Within the study of adsorption in HSE06+D4 (starting from r²SCAN's structures), a BaCdO₂(011) slab (space group Pnma, orthorhombic) is found to have a fluorine adsorption energy E_ads at the HSE06-D4 level of 0.449 eV.
Within the study of adsorption in HSE06+D4 (starting from r²SCAN's structures), the (010) surface of Ca2ZrO4 (space group Pbam) is found to have a fluorine adsorption energy E_ads at the HSE06-D4 level of 0.891 eV.
Within the study of adsorption in HSE06+D4 (starting from r²SCAN's structures), a Sr₂La₂O₅(110) slab (space group Cmcm, orthorhombic) is found to have a fluorine adsorption energy E_ads at the HSE06-D4 level of 0.255 eV.
The (001) surface of Sr3Zr2O7 (space group I4/mmm) was studied in the study of adsorption in HSE06+D4 (starting from r²SCAN's structures), where its fluorine adsorption energy E_ads at the HSE06-D4 level equals 0.686 eV.
The (100) surface of Ruddlesden-Popper Ba2ZrO4 (space group I4/mmm) was studied in the study of adsorption in HSE06+D4 (starting from r²SCAN's structures), where its fluorine adsorption energy E_ads at the HSE06-D4 level equals 0.28 eV.
Within the study of adsorption in HSE06+D4 (starting from r²SCAN's structures), a Ca₂HfO₄(001) slab (space group Pbca, orthorhombic) is found to have a fluorine adsorption energy E_ads at the HSE06-D4 level of 0.561 eV.
The (100) surface of CaAl2O4 (space group P21/c) was studied in the study of adsorption in HSE06+D4 (starting from r²SCAN's structures), where its fluorine adsorption energy E_ads at the HSE06-D4 level equals -0.562 eV.